Simulation summary

According to HSE06+SOC, mobile electrons in CaSn4Te5 (space group I4/mmm) has a thermopower at 600 K for a doping level of 1e+18 cm⁻³ of -164 μV/K, a thermopower at 600 K for a doping level of 1e+19 cm⁻³ of -277 μV/K, a thermopower at 600 K for a doping level of 1e+20 cm⁻³ of -150 μV/K and a thermopower at 600 K for a doping level of 1e+21 cm⁻³ of -84 μV/K. At the r²SCAN and HSE06 level, K3Gd(BH4)6 (space group P21/c) shows a frequency ω of the strongest infrared-active mode of 2304 cm^-1, an intensity of the strongest infrared line of 879 km/mol, a total integrated IR intensity of 12589 km/mol and a highest polar LO phonon frequency of 2502 cm^-1. At the r²SCAN+SOC level, holes in BaSrCaWO6 (space group P-1) (remark: The holes are so heavy that they may hop rather than move in bands, which the calculation assumes) shows a thermopower at 600 K for a doping level of 1e+18 cm⁻³ of 863 μV/K, a thermopower at 600 K for a doping level of 1e+19 cm⁻³ of 664 μV/K, a thermopower at 600 K for a doping level of 1e+20 cm⁻³ of 466 μV/K and a thermopower at 600 K for a doping level of 1e+21 cm⁻³ of 268 μV/K. At the r2SCAN meta-GGA level, magnesium metasilicate post-perovskite (space group Cmcm) shows a slope of the VB edge energy vs. temperature at room temperature in a fixed cell of 0.37 meV/K, a shift of the valence band top due to zero-point vibrations in a fixed cell of 490 meV and a fixed-lattice ΔE_VBM(300 K) of 540 meV.